A (001) film of Sr2Sn (roughly 10 Å in thickness, outermost Sr sites occupied by Eu) was studied in DFT-PBEsol, where its E_vac − E_VBM equals 2.66 eV.